{"formula": "yttrium niobate", "sg": "P2/c, #13", "xc": "GGA-PBEsol", "lattice parameter along the a axis [Å]": 5.090, "cell parameter along the b axis [Å]": 5.394, "c [Å]": 5.281, "calculated density [g/cm3]": 5.662, "mean nearest-neighbour distance [Å]": 1.967, "∠(a, c) of the conventional cell [deg]": 96.11, "expt.": "YNbO4 (β-fergusonite, C2/c): density = 5.57 g/cm³ (calculated from cell)"}
{"formula": "MgAgAs-type ScAuSn (110)", "case": "film thickness 11.3 Å", "xc": "GGA-PBE", "remark": "doubtful: it includes the strain energy of another functional's geometry", "E_surf [J/m^2]": 1.25}
{"formula": "hafnium ditelluride", "case": "neutral Te-on-Hf antisite defect in a sheet, simulation box of 36 atoms", "xc": "DFT-LDA", "calculated highest occupied to lowest unoccupied eigenvalue gap [eV]": 0.028}
{"formula": "Ni₅PtSi₃", "sg": "Amm2, #38", "xc": "GGA-PBEsol", "electronic density of states near the Fermi level (within about 0.4 eV) [states/eV per atom]": 0.307}
{"formula": "Na₄H₃F", "sg": "P4/mmm, #123", "xc": "GGA-PBE", "calculated direct band gap [eV]": 4.721}
{"formula": "Ga₂NP (112̄0)", "sg": "P3m1, #156", "case": "film thickness 5.3 Å", "xc": "PBEsol+D3(BJ)", "E_vac − E_CBM [eV]": 4.38}
{"formula": "Na₂TaNbO₆", "sg": "R3, #146", "xc": "GGA-PBE", "calculated energy band gap [eV]": 4.28}
{"formula": "Sn₃CGe₂", "sg": "P3m1, #156", "xc": "GGA-PBEsol", "remark": "doubtful", "electronic density of states near the Fermi level (within about 0.2 eV) [states/eV per atom]": 0.120}
{"formula": "tetragonal lanthanum oxychloride", "case": "substitutional S on the Cl site, 1 out of 8", "xc": "GGA-PBE", "net magnetic moment of the simulation cell (spin only) [μ_B]": 1, "maximum atom-resolved spin moment [μ_B]": 0.428}
{"formula": "InGaAl₂O₆", "sg": "R3, #146", "case": "neutral In-on-Ga antisite defect, simulation box of 40 atoms", "xc": "RPBE", "calculated widest band gap in the vicinity of the Fermi level [eV]": 3.376, "calculated highest occupied to lowest unoccupied eigenvalue gap [eV]": 3.376}
{"formula": "Cd₄HgSe₂Te₃", "sg": "Imm2, #44", "case": "neutral Se vacancy (site 2 of 2), simulation box of 30 atoms", "xc": "LAK", "calculated widest band gap in the vicinity of the Fermi level [eV]": 1.127, "calculated highest occupied to lowest unoccupied eigenvalue gap [eV]": 1.127}
{"formula": "CsKSe", "sg": "F-43m", "case": "(110) surface, 5.7 Å film", "xc": "GGA-PBEsol", "calculated energy band gap [eV]": 1.80}
{"formula": "copper diselenide (100)", "sg": "Pnnm, #58", "case": "film thickness 12.7 Å", "xc": "PBE+D3(BJ)", "electronic density of states near the Fermi level (within about 0.2 eV) [states/eV per atom]": 0.512}
{"formula": "CoCu", "sg": "P-6m2", "xc": "RPBE", "net magnetization [μB/atom]": 0.77}
{"formula": "BaSr₂Ti₃O₉", "sg": "P3̄m1, #164", "xc": "HSE", "remark": "doubtful: it includes the strain energy of another functional's geometry", "mixing energy relative to BaTiO₃ and SrTiO₃ in the Pm3̄m structure [meV atom⁻¹]": 4.238}
{"formula": "ZrSnSe₄", "sg": "P3̄m1, #164", "case": "neutral Se vacancy (site 2 of 4), simulation box of 36 atoms", "xc": "DFT-LDA", "remark": "doubtful", "net magnetic moment of the simulation cell (spin only) [μ_B]": 0.167, "maximum atom-resolved spin moment [μ_B]": 0.046}
{"formula": "ZrSiC₂", "sg": "P3m1, #156", "case": "substitutional N on the C site (site 2 of 6), 1 out of 24", "xc": "BLYP", "remark": "doubtful: the moment doesn't fit the electron count, so bands are partly filled on this k-mesh", "calculated widest band gap in the vicinity of the Fermi level [eV]": 0.907, "calculated highest occupied to lowest unoccupied eigenvalue gap [eV]": 0.000}
{"formula": "Si₃GeC₂O₄", "sg": "C2, #5", "case": "atomically thin sheet, 1-layer slab", "xc": "HSE06@PBE", "calculated direct band gap [eV]": 3.653}
{"formula": "VNb₂TaO₈", "sg": "Cmm2, #35", "case": "neutral O vacancy (site 4 of 4), vs. pure elements, 24 atoms/cell", "xc": "GGA-PBEsol", "E_form [eV]": 5.92}
{"formula": "cesium hexafluorozirconate (101̄0)", "sg": "P3̄m1, #164", "case": "film thickness 10.7 Å", "xc": "DFT-LDA", "mean nearest-neighbour distance [Å]": 2.192, "slab thickness d between the centres of the outermost atoms [Å]": 8.633, "minimum distance between any two atoms [Å]": 1.964}
{"formula": "Rb₅H₄Cl (001)", "sg": "I4/mmm, #139", "case": "film thickness 9.3 Å", "xc": "PET-OMat-S (machine-learned potential)", "E_surf [J/m^2]": 0.09}
{"formula": "In3GaP2As2", "sg": "R3m", "xc": "r²SCAN", "lattice parameter along the a axis [Å]": 4.171, "c [Å]": 40.90}
{"formula": "zinc blende Sn₀.₅Ge₀.₅ (110)", "case": "H-terminated 4.3 Å slab", "xc": "GGA-PBE", "VBM depth below vacuum [eV]": 4.93}
{"formula": "CrPtTe₂", "sg": "P3̄m1, #164", "xc": "DFT-LDA", "remark": "doubtful: it includes the strain energy of another functional's geometry", "E_f [eV atom⁻¹]": 0.02}